Calculated properties

substitutional Si on the Mo site in amorphous Mo₂C, unweighted average over sites by DFT (r2SCAN) (remark: not checked against measurements; a learned potential made the glass; sites were chosen for an easy hop of the host's atom) -> hopping barrier to a neighbouring vacant Mo site 0.71 eV